Computed values

r2SCAN+rVV10 gives CF$_{3}$CH$_{2}$OH on hydroxylated α-Al$_{2}$O$_{3}$(0001) with 15.3 bridging OH per nm² (coverage 0.73 per nm², intact) a shortest H···O hydrogen-bond distance in O-H···O, adsorbate as donor of 1.61 Å and a largest O-H bond length change upon adsorption of 0.043 Å.
HSE06 on r2SCAN geometries predicts that an O atom (bonded to 1 In and 3 Zn; 3.24 Å from the defect) at interstitial H (charge +1; as a hydroxyl; nearest metals Zn at 2.5 Å, In at 2.7 Å, Ga at 2.8 Å, Ga at 3.0 Å and In at 3.1 Å) in a-InGaZnO (In:Ga:Zn = 3:1:2) (remark: such values missed their lab check; a learned potential made the glass; the structure isn't a minimum in HSE06) has a ¹⁷O quadrupole coupling constant (C_Q) of 2.11 MHz.
DFT-r2SCAN gives an O atom (of a hydroxyl; neighbours Zn at 2.00 Å (which has 4 O), Zn at 2.06 Å (4 O), In at 2.26 Å (5 O); H at 1.000 Å; 1.0 Å from the defect) at interstitial H (charge +1; as a hydroxyl; nearest metals Zn at 2.5 Å, In at 2.5 Å, Ga at 2.5 Å, Zn at 2.6 Å and In at 2.7 Å) in a-InGaZnO (In:Ga:Zn = 1:3:2) (remark: such values missed their lab check; a learned potential made the glass) a ¹⁷O quadrupole coupling constant (C_Q) of -2.77 MHz and a quadrupole asymmetry parameter η of 0.80.
LDA on r2SCAN+rVV10 geometries predicts that a slab model of the monoclinic ZrO$_{2}$ (110) surface (P21/c, free-standing, 8 cation layers) (with 3 × (O replaced by NH) on each face per 39 Å² cell) (remark: not checked against measurements; sensitive to the arrangement of H) has a magnitude of the vacuum-level offset between the two faces of 0.00 eV.
LDA + Kubo-Greenwood on PBEsol geometries gives randomly located oxygen interstitial defects (O_i) in PtSi (Pnma) (3.0 per 100 lattice sites, atoms at rest, averaged over directions) (remark: not checked against measurements; the perfect host distorts too; part may come from the host's own distortion; many defects may have changed form on relaxing) a ρ$_{0}$ of 112 μΩ-cm and a residual electrical resistivity normalized by defect concentration of 37 μΩ cm per % of sites.
RPBE//rev-vdW-DF2 predicts that MoOF4 (P21/c) (remark: has imaginary modes; on a k-mesh that can miss the band edges) has a calculated electronic band gap of 3.86 eV.
LAK on r2SCAN geometries gives an O atom (bonded to 3 In; 3.34 Å from the defect) at an O vacancy (charge 0; the missing O was bonded to 1 In, 1 Ga and 1 Zn; nearest metals Ga at 1.7 Å, Zn at 1.8 Å, In at 2.4 Å, Zn at 3.2 Å and In at 3.4 Å) in amorphous InGaZnO$_{4}$ (remark: such values missed their lab check; a learned potential made the glass) a ¹⁷O quadrupole coupling constant (C_Q) of 4.52 MHz.
r2SCAN+rVV10 gives germanium-doped Hf$_{0.5}$Zr$_{0.5}$O$_{2}$ in the polar Pca2_1 phase, Ge on 6.25% of cation sites ((111) film at 0% biaxial strain, one quasi-random Hf15Zr15Ge2O64 cell, uniform polarization reversal with the polar and spacer layers swapping roles) (remark: another path to the same state is lower) an average volume per cation in the transition-state structure of 34.70 Å^3 and a calculated electronic band gap (at the transition state) of 4.67 eV.
B2GP-PLYP-D3(BJ)//ωB97X-D3(BJ) predicts that electron-impact ion-pair formation from gas-phase YCl$_{3}$ giving YCl$_{2}$⁺ and Cl⁻ (remark: not checked against measurements) has a thermochemical threshold E$_{th}$(0 K) of 8.35 eV.
DFT-r2SCAN gives an O atom (bonded to 2 In and 1 Ga; 3.74 Å from the defect) at interstitial H (charge -1; as H on metal; nearest metals Ga at 1.7 Å, In at 2.0 Å, Ga at 3.3 Å, In at 3.3 Å and In at 3.4 Å) in amorphous indium gallium oxide with an atomic In:Ga ratio of 1:1 (remark: not checked against measurements; a learned potential made the glass; usually not the lowest form at this charge; without the cell's charged background, about 0.2 eV higher per unit of positive charge; with the core hole its sign may differ) an O 1s XPS binding energy shift (initial-state approximation) referenced to the mean of all O sites in the defect-free film of -0.51 eV and a defect-induced initial-state shift in the O 1s binding energy of the same atom of -0.10 eV.
rev-vdW-DF2 gives solid Al2(NHtBu)2Cl4 (molecular crystal, space group P21/c, 2 formula units per primitive cell, hypothetical packing copied from the Ga analogue) an average Al–Cl bond length of 2.134 Å, an average Al–N bond length of 1.942 Å, a nearest Cl–H distance between neighboring molecules of 2.55 Å, a min. intermol. H-H dist. of 2.26 Å and a nearest C–H distance between neighboring molecules of 2.98 Å.
RPBE//r2SCAN+rVV10 predicts that the reaction Ge (adatom) + In (top layer) → Ge (top layer) + In (adatom) (an adatom's exchange into the top layer) on clean (10$\bar{1}$0) surface of InN (1.61 nm² cell) (remark: not checked against measurements) has a net energy change on reaction, ΔE of -1.12 eV.